DFT results

Task: estimate the rev-vdW-DF2 result for the WCl5 adsorption complex on clean Ni(111) (undissociated, 1.20 molecules/nm²).
Answer: shortest adsorbate–surface W–Ni distance 2.35 Å